{"formula": "HgTe", "sg": "F-43m", "case": "(110) surface, 11.5 Å film", "xc": "HSE06", "computed band-gap energy [eV]": 0.96, "expt.": "bulk HgTe (F-43m): band gap = 0.0 eV (300 K)"}
{"formula": "B2 MgPd (110) surface", "case": "4.5 Å film", "xc": "GGA-PBE", "computed band-gap energy [eV]": 0.00}
{"formula": "NaLiZn3Te4", "sg": "P-43m, No. 215", "xc": "PBE+D3", "computed band-gap energy [eV]": 1.39}
{"formula": "ordered FeTe0.5Se0.5 (11-20) surface", "sg": "R-3m, No. 166", "case": "3.6 Å film", "xc": "RPBE", "remark": "doubtful", "computed band-gap energy [eV]": 0.00}
{"formula": "Zr3Si3N8", "sg": "R3", "xc": "TPSS", "computed band-gap energy [eV]": 2.55}
{"formula": "WTiS2Se2", "sg": "Cm, No. 8", "case": "nanosheet, 2 layers", "xc": "LDA", "computed band-gap energy [eV]": 0.00}
{"formula": "Ti2SnN3Br (110) surface", "sg": "P4/mmm, No. 123", "case": "6.5 Å film", "xc": "GGA-PBEsol", "computed band-gap energy [eV]": 0.00}
{"formula": "BaPbTi2O6", "sg": "Imm2, No. 44", "xc": "HSE06", "computed band-gap energy [eV]": 3.76}